Computed values

HSE06 gives EuZnB5O10 (space group P21/c) a calculated smallest valence-to-conduction band separation at the same k-point of 3.16 eV. r²SCAN+rVV10 predicts that Sr2LaN2 (space group R-3m, No. 166) has an interband contribution to ε2 at 0.5 eV of 0.00, an interband contribution to ε2 at 0.75 eV of 0.08, an interband contribution to ε2 at 1 eV of 0.51, an interband contribution to ε2 at 1.25 eV of 1.6, an interband contribution to ε2 at 1.5 eV of 3.3 and an interband contribution to ε2 at 2 eV of 4.6. r²SCAN+rVV10 predicts that Ba2ScGeS5 (space group Cmc21, No. 36) has an elastic modulus c44 of 19.1 GPa, an elastic modulus c55 of 33.9 GPa and an elastic modulus c66 of 32.4 GPa. r2SCAN predicts that Ag5In2F12 (space group C2/m) has an electron effective mass along the b axis of 12 m_e and an effective electron mass at 23° to the ab-plane normal of 13 m_e. r2SCAN gives NaIn(AsO4)F (space group C2/c) a zz component of the F electric-field-gradient tensor in its principal axis system of 8.89 ×10²¹ V/m² and an EFG asymmetry (F) of 0.55. r2SCAN gives Cr2FeNi9 (space group P4/mmm, No. 123) a ρλ product along the least favorable axis of 15.0 ×10⁻¹⁶ Ω m² and a transport spin polarization of 11 %. r2SCAN gives Sc2PtAg (space group P4/mmm) a 3d-projected electron count per Sc site in the occupied bands of 1.8, a band center ε_3d − EF of occupied Sc states of -2.36 eV, a 5d-projected electron count per Pt site in the occupied bands of 9.0, a band center ε_5d − EF of occupied Pt states of -3.64 eV, a 4d-projected electron count per Ag site in the occupied bands of 9.7 and a band center ε_4d − EF of occupied Ag states of -5.62 eV. r2SCAN gives Hg2WO4 (space group C2/c, No. 15) a calculated volume deformation potential of the band gap aV of 3.90 eV and a calculated volume deformation potential of the minimum direct band gap of 4.26 eV.